According to r2SCAN+rVV10, orthorhombic Ba2InSbSe5 (#36) has a formation energy of -1.4 eV per atom.
At the r2SCAN level, orthorhombic As2O3 (#33) shows a dimensionless Fröhlich parameter α (holes) of 2.20, a large hole polaron binding energy of 165.4 meV, an electronic dielectric constant used for the polaron calculation of 3.54, a total (electronic + ionic) dielectric constant used for polaron modeling of 6.6 and an average LO phonon energy of 73 meV.
At the r2SCAN level, orthorhombic Sr2Pd2Cd (#71) shows a calculated energy gap of 0.0 eV.
At the DFT code (PBEsol) level, Si: silicon with 3 O and 1 H added, in charge state +1, structure c5ba0c shows an energy relative to the starting structure of 0.08 eV.
At the r2SCAN (on a learned potential's structures, which DFT didn't relax again where its forces were small, with any size correction from that potential's own relaxations) level, monoclinic ZnAlF5 (#15) (ion: Zn, by: vacancy, directions: 1) shows a migration barrier for vacancy-mediated Zn diffusion of 0.39 eV.
At the HSE06, with the vacuum from r2SCAN+rVV10 level, the (100) facet of zircon-type CaCrO4 shows a HSE06 ionization potential of the most stable surface of 8.59 eV and a depth of the HSE06 conduction band minimum below the vacuum level of 4.91 eV.
According to r2SCAN, orthorhombic SrTbAl4 (#44) (remark: 4f moments left out; the magnetic order is undecided) has a net magnetic moment μ of 0.1 μB per atom.
At the Quantum ESPRESSO (PBE, unrelaxed) level, NiAl (B2) at Al richness 1 shows a percentage of exposed {100} facets of 15.7 % and an average work function of 4.73 eV.
According to our DFT code (r2SCAN), GaAs, doped with 10^16.5 cm⁻³ Mg and 10^15 cm⁻³ O, grown at 800 °C with anion share 0.25 has a log₁₀ of the valence-band hole concentration in cm⁻³ of 16.54, a common logarithm of the compensating charge per cubic centimetre of 13.49 and a μ − μ_sat of 0.840 eV.
According to r2SCAN, MgScRhO4 (Imma) has a net magnetic moment μ of 0.0 μB per atom.
At the DD-RSH-CAM, with the vacuum from r2SCAN+rVV10 level, the (10-10) surface of wurtzite AlAs (P63mc) shows an ionization energy (IE) calculated with the DD-RSH-CAM hybrid functional of 5.80 eV and an EA (DD-RSH-CAM) of 3.27 eV. In the lab, AlAs (F-43m) shows an ionisation energy of 6 eV and an electron affinity of 3.5 eV (300 K).
According to r2SCAN, tetragonal LaThPbSb (#129) has a net magnetic moment μ of 0.0 μB per atom.
According to VASP (PBEsol, Makov-Payne), fourfold vacancy in polar HfO2 at Δμ(O) = −1 eV has an E_rel (first electron) of 1.15 eV, an optical depth of the first trapped electron of 3.09 eV, an effective electron correlation energy U of 0.190 eV and a binding energy of 0.000 eV.
According to r2SCAN, rhombohedral Y3Pd2 (#148) has a formation energy of -0.7 eV per atom.
At the HSE06+D3 level, monoclinic CdGa2Se2S2 (#4) shows a formation energy of -0.8 eV per atom.
At the r2SCAN+rVV10 level, the (110) surface of Li2PtAs (F-43m) shows a surface formation energy of 0.8 J m-2.
At the r2SCAN level, tetragonal PbLu3V4O16 (#122) shows a net magnetic moment μ of 0.0 μB per atom.
According to r2SCAN+U, orthorhombic LiFeSnO4 (#74) has a formation energy of -1.9 eV per atom.
According to PBE barriers and bonds in kinetic Monte Carlo, Ag on the Pd(100) seed (15 ML/s deposition at 355 K) has a log₁₀ of the surface density of islands in 1/cm² of 12.76 and an exposed seed fraction at a nominal coverage of 1 ML of 11.5 %.
According to band alignment in G0W0 (on r2SCAN's bands), the (010) surface of WOS2 (Pmn21) has an IP (G0W0, most stable surface) of 8.00 eV and an E_vac − E_CBM (G_0W_0) of 6.45 eV.
At the r2SCAN level, the (111) facet of cubic CaLuAu2 (#225) shows a surface formation energy of 0.9 J m-2.
According to r2SCAN+rVV10, NaPbI3 (P3m1) has a net magnetic moment μ of 0.0 μB per atom.
According to r2SCAN+rVV10, the (100) facet of monoclinic CoRhO2(OH)2 (#12) (no spin) has an IP of 4.1 eV.
At the r2SCAN+rVV10 level, cubic Y3PbC (#221) shows a net magnetic moment μ of 0.0 μB per atom.
According to PBE, the (110) surface of antiperovskite Sr3SnO (Pm-3m) has a surface formation energy of 0.6 J m-2.
At the DFT code (r2SCAN) level, SnS, doped with 10^19.7 cm⁻³ Na, grown at 500 °C with anion share 1 and 10^−4 bar of hydrogen, annealed at 350 °C (remark: hydrogen from H2 or its compound with the anion, whichever gives it the lower chemical potential) shows a log₁₀ of the valence-band hole concentration in cm⁻³ of 20.10, a common logarithm of the compensating charge per cubic centimetre of 13.71, a decimal logarithm of the solubility in atoms per cubic centimetre of 20.48 and a μ − μ_sat of -0.234 eV.
According to vdW-DF3-opt2, trigonal MgAl2Te4 (#156) has a volume per atom of 31 Å^3/atom.
According to r2SCAN, rhombohedral LuAlCO (#166) has a compression modulus of 174 GPa.
According to VASP (PBEsol), ZrRu (B2) with Ru richness of 0.26 has an average surface energy of 1.97 J m-2, an area fraction of the dominant facets of 74.6 % and an average surface stress of 2.42 N/m.
According to r2SCAN+rVV10, tetragonal Na4SnS4 (#114) has a volume per atom of 23 Å^3/atom.
At the HSE06 level, tetragonal KMgSb (#129) shows a calculated minimum direct energy gap of 1.90 eV.
At the the study of adsorption in HSE06 (starting from r2SCAN's structures) level, the (100) facet of orthorhombic Pr4O4Se3 (#38) shows a HSE06 adsorption energy of H of 0.01 eV.